Computed values

Crystal	Case	Functional	Remark	Log10 of the zero-point-corrected reverse rate per second (at 125 °C)	Log10 of the zero-point-corrected reverse rate per second (at 400 °C)
a Si dangling bond (backed by two Si and one Ge) near the interface of HfO2/SiO2 on Si0.75Ge0.25(001) strained to Si	0.4 Å into the Si0.75Ge0.25 from interface 1, the upper (001) face of Si0.75Ge0.25 against SiO2, total charge -1, reaction: Si-H → H in one of that atom's back bonds	HSE06 + transition-state theory with a kT/h prefactor	one path at one site in one model; the bonds that change differ from those named; this method missed its lab check	9.2	10.9
trivalent Si center back-bonded to two N atoms and one O atom near the Si(001)/Si₂N₂O interface	3.4 Å into the amorphous Si2N2O from interface 2, total charge 0, reaction: Si• + HF → Si-F + H	HSE06 + transition-state theory with a kT/h prefactor	one path at one site in one model; the released atom ends up bonded, not free; an end point may not be fully relaxed; more than one step, with one saddle converged; not checked against measurements	-14.8	-3.3
Ga DB (As_2O back-bonded) near Al₂O₃/In₀.₅Ga₀.₅As(001) with cation termination	0.5 Å into the In0.5Ga0.5As from interface 2, the lower cation-terminated (001) face of In0.5Ga0.5As against Al2O3, total charge 0, reaction: among the atoms of Ga-H + H′2, a step that breaks In-H and H-H and forms Ga-H, In-O and H-H	r2SCAN + transition-state theory with a kT/h prefactor	one path at one site in one model; a more direct path may be much lower; not checked against measurements	4.4	8.1
a regular O atom near the interface of amorphous Al2O3 on SnO(001)	3.8 Å into the amorphous Al2O3 from interface 2, total charge +1, reaction: O-H → H on another O, sought towards the channel's middle	HSE06+D3(BJ) + transition-state theory with a kT/h prefactor	one path at one site in one model; an end point may not be fully relaxed; the path dips below its end; not checked against measurements	0.1	5.6
an O vacancy near the interface of Al2O3 on In-terminated InP(001)	0.1 Å into the amorphous Al2O3 from interface 1, the upper cation-terminated (001) face of InP against Al2O3, total charge 0, reaction: the O vacancy + H2 → 2 H on its cations	RPBE + transition-state theory with a kT/h prefactor	one path at one site in one model; the products have a lower arrangement; not checked against measurements	1.8	6.6
a Ge dangling bond (backed by two Si and one Ge) near the interface of SiO2 on relaxed Si0.5Ge0.5(001)	0.5 Å into the Si0.5Ge0.5 from interface 2, total charge 0, reaction: Ge-H + HF → Ge-F + H2	RPBE + transition-state theory with a kT/h prefactor	one path at one site in one model; the products have a lower arrangement; not checked against measurements	2.1	6.8
V_N near the Si₃N₄/Al₀.₂₅Ga₀.₇₅N interface on the polar faces of Al₀.₂₅Ga₀.₇₅N	5.3 Å into the amorphous Si3N4 from interface 2, the N face, (000-1), of Al0.25Ga0.75N against Si3N4, total charge +2, reaction: H in the N vacancy → the vacancy + H on a nearby anion	HSE06 + transition-state theory with a kT/h prefactor	one path at one site in one model; a route with other bond changes is lower; the products have a lower arrangement; not checked against measurements	-2.4	4.1
Ge dangling bond with two Ge and one Si back-bond near the SiO₂/Si₀.₂₅Ge₀.₇₅(001) interface, the Si₀.₂₅Ge₀.₇₅ relaxed	0.5 Å into the Si0.25Ge0.75 from interface 2, total charge 0, reaction: Ge-H + H2O → Ge-OH + H2	RPBE + transition-state theory with a kT/h prefactor	one path at one site in one model; the products have a lower arrangement; not checked against measurements	1.7	6.5
dangling bond of As3≡Ga• type near the GaAs(110)/HfO₂ interface	1.0 Å into the GaAs from interface 1, the upper (110) face of GaAs against HfO2, total charge +1, reaction: Ga-H + H on an anion → bare Ga + H2	HSE06 + transition-state theory with a kT/h prefactor	one path at one site in one model; not checked against measurements	9.1	10.9
dangling bond on a Ga atom back-bonded to two As and one O, near the interface between Al₂O₃ and GaAs(001) terminated by Ga	0.8 Å into the GaAs from interface 1, the upper cation-terminated (001) face of GaAs against Al2O3, total charge 0, reaction: among the atoms of Ga-H + HF, a step that breaks Ga-H, Al-O, Al-O, O-Al and F-H and forms Ga-O, O-Al, O-Al, Al-F, Al-F, Al-O, Al-O and H-H	r2SCAN+rVV10 + transition-state theory with a kT/h prefactor	one path at one site in one model; a more direct path may be much lower; the products have a lower arrangement; not checked against measurements	-5.6	2.2
V_N near the Al₂SiO₅/GaN(0001) interface	6.2 Å into the GaN from interface 2, the N face, (000-1), of GaN against Al2SiO5, total charge +1, reaction: the N vacancy + H2 → 2 H on its cations	HSE06 + transition-state theory with a kT/h prefactor	one path at one site in one model; the H2 is bound to the site; not checked against measurements	-12.0	-1.6
ordinary bond between two Ge atoms near the GeO₂/Ge(001) boundary in model 2	0.0 Å into the Ge from interface 1, total charge 0, reaction: Ge-Ge + HF → Ge-F + H-Ge	HISS + transition-state theory with a kT/h prefactor	one path at one site in one model; may include a change elsewhere in the stack; the products have a lower arrangement; not checked against measurements	-2.4	4.1
a Si dangling bond (backed by three O) near the interface of SiO2 on Si(001) (model 4)	3.3 Å into the amorphous SiO2 from interface 1, total charge 0, reaction: Si• + H2O → Si-OH + H	HISS + transition-state theory with a kT/h prefactor	one path at one site in one model; the bonds that change differ from those named; a higher saddle may be missing; only one step of a longer route, starting from an intermediate; not checked against measurements	0.7	5.9
O vacancy near the interface of La-doped HfO₂/SiO₂ on Si(001)	0.3 Å into the amorphous SiO2 from interface 3, the second interface of SiO2 with HfO2, total charge 0, reaction: the O vacancy + H2 → 2 H on its cations	r2SCAN+rVV10 + transition-state theory with a kT/h prefactor	one path at one site in one model; not checked against measurements	-2.1	4.2
SiO₂ on Si₀.₇₅Ge₀.₂₅(001) pseudomorphic to Si	Si dangling bond (backed by two Si and one Ge, a centre of the Pb family) near the interface, 0.9 Å into the Si0.75Ge0.25 from interface 1, total charge 0, reaction: Si-F + H2O → Si-OH + HF	r2SCAN + transition-state theory with a kT/h prefactor	one path at one site in one model; not checked against measurements	1.9	6.6